According to DFT-r2SCAN, a neutral Zn vacancy (site 2 of 5) in Zn5S2Te3 (Cm) (30-atom cell) (remark: doubtful) has a total magnetic moment per cell of 0.240 μB and a maximum spin magnetic moment on a single atom of 0.038 μB.
At the DFT-r2SCAN level, a gallium substitutional on cadmium in cadmium chromium selenide (I4_1/amd) (site fraction 1/4) (remark: doubtful: the moment doesn't fit the electron count, so bands are partly filled on this k-mesh) shows a total magnetic moment per cell of 24.89 μB and a maximum spin magnetic moment on a single atom of 3.265 μB.
At the WC level, a niobium substitutional on hafnium in lithium hafnate (C2/m) (with 25% niobium) (remark: doubtful: the moment doesn't fit the electron count, so bands are partly filled on this k-mesh) shows a total magnetic moment per cell of 0.889 μB and a maximum spin magnetic moment on a single atom of 0.353 μB.
According to DFT-HSE06, Bi substituting for Te in HgZnSeTe (R3m) (1 in 7) (remark: doubtful) has a total magnetic moment per cell of 2.992 μB.
At the DFT-PBEsol level, a neutral Co-on-Ta antisite in TaNbCo4 (F-43m) (24-atom cell) (remark: doubtful) shows a total magnetic moment per cell of 5.75 μB.
According to DFT-PBEsol, a nitrogen substitutional on oxygen (6-fold site) in HfO6Sr2Ti (I4/m) (with 16.7% nitrogen) has a total magnetic moment per cell of 1 μB and a maximum spin magnetic moment on a single atom of 0.479 μB.
According to DFT-r2SCAN, a silver substitutional on cadmium (site 1 of 2) in CdMgO3Zn (Cm) (with 25% silver) has a total magnetic moment per cell of 1 μB and a maximum spin magnetic moment on a single atom of 0.334 μB.
According to DFT-r2SCAN, neutral copper at an interstitial site in AsBBa3O3 (P6_3/mmc) (periodic cell with 32 atoms) (remark: doubtful) has a total magnetic moment per cell of 0.200 μB and a maximum spin magnetic moment on a single atom of 0.032 μB.
According to DFT (LDA), a neutral F vacancy in Mg3FCl5 (P3m1) (36-atom cell) (remark: doubtful) has a total magnetic moment per cell of 0.000 μB and a maximum spin magnetic moment on a single atom of 0.000 μB.
At the DFT-r2SCAN level, an indium substitutional on germanium (site 2 of 3) in Ge3Sn (P-3m1) (site fraction 1/24) (remark: doubtful) shows a total magnetic moment per cell of 0.222 μB and a maximum spin magnetic moment on a single atom of 0.014 μB.
At the DFT-r2SCAN level, the neutral yttrium vacancy (site 2 of 2) in AsClO4Y4 (P2/m) (periodic cell with 30 atoms) shows a total magnetic moment per cell of 1 μB and a maximum spin magnetic moment on a single atom of 0.205 μB.
At the DFT-r2SCAN level, a bismuth substitutional on ruthenium in O4RuZr (Cmmm) (site fraction 1/4) (remark: doubtful: the moment doesn't fit the electron count, so bands are partly filled on this k-mesh) shows a total magnetic moment per cell of 2.693 μB and a maximum spin magnetic moment on a single atom of 1.285 μB.
According to DFT-PBEsol, a neutral Te vacancy in ReSTe (I-4m2) (24-atom cell) (remark: doubtful) has a total magnetic moment per cell of 0.111 μB and a maximum spin magnetic moment on a single atom of 0.040 μB.
According to DFT-r2SCAN, Pb substituting for In in ScInAlN3 (P3m1) (1 in 4) (remark: doubtful: the moment doesn't fit the electron count, so bands are partly filled on this k-mesh) has a total magnetic moment per cell of 0.708 μB and a maximum spin magnetic moment on a single atom of 0.141 μB.
According to DFT-r2SCAN, a neutral lithium-on-indium antisite in lithium indium oxide (I4_1/amd) (32-atom simulation cell, +1.2% equibiaxial strain parallel to (001)) has a total magnetic moment per cell of 2 μB and a maximum spin magnetic moment on a single atom of 0.208 μB.
At the SCAN level, the neutral hafnium vacancy (site 1 of 2) in GeHf2O8Ti (Cm) (periodic cell with 36 atoms) (remark: doubtful: the moment doesn't fit the electron count, so bands are partly filled on this k-mesh) shows a total magnetic moment per cell of 2.661 μB and a maximum spin magnetic moment on a single atom of 0.527 μB.
According to PBE+D3(BJ), a magnesium substitutional on antimony (site 3 of 3) in BiS2Sb3Te4 (Cm) (site fraction 1/9) (remark: doubtful) has a total magnetic moment per cell of 0.374 μB and a maximum spin magnetic moment on a single atom of 0.025 μB.
According to PBEsol+D3(BJ), a silicon substitutional on nitrogen in H2LiN (Fddd) (with 12.5% silicon) has a total magnetic moment per cell of 1 μB and a maximum spin magnetic moment on a single atom of 0.243 μB.
According to DFT (LDA), the neutral germanium vacancy (site 4 of 4) in Ge4Si (C2/m) (periodic cell with 30 atoms) (remark: doubtful) has a total magnetic moment per cell of 0.000 μB.
According to DFT-PBEsol, the neutral phosphorus vacancy in AlGaNP (P3m1) (periodic cell with 36 atoms) (remark: doubtful) has a total magnetic moment per cell of 0.105 μB and a maximum spin magnetic moment on a single atom of 0.016 μB.
At the DFT (LDA) level, a sulfur substitutional on bromine in BBrN2Sr2 (R-3m) (site fraction 1/4) shows a total magnetic moment per cell of 1 μB and a maximum spin magnetic moment on a single atom of 0.243 μB.
According to DFT-PBE, the neutral phosphorus vacancy (site 1 of 3) in AgBe4Li3P4 (I4mm) (periodic cell with 24 atoms) has a total magnetic moment per cell of 0.921 μB and a maximum spin magnetic moment on a single atom of 0.080 μB.
At the PBE+D3 level, a neutral As-on-Zn antisite in KZnAs (P63/mmc) (24-atom cell) (remark: doubtful: the moment doesn't fit the electron count, so bands are partly filled on this k-mesh) shows a total magnetic moment per cell of 0.556 μB and a maximum spin magnetic moment on a single atom of 0.087 μB.
According to DFT-r2SCAN, AlGe2Si13 (P1) (short dopant–dopant distance) has a total magnetic moment per cell of 0.000 μB, a maximum spin magnetic moment on a single atom of 0.000 μB and a pair interaction energy E_int (negative values indicate attraction) of -0.030 eV.